Computed values

interstitial B at the (112)[1-10] symmetric tilt grain boundary in θ-CuAl2 (A = 0.83 nm² per solute) was studied in GGA-PBEsol (remark: not checked against measurements), where its segregation energy at the most stable site, relative to an interstitial site in bulk CuAl2 (negative = favourable) equals -0.04 eV.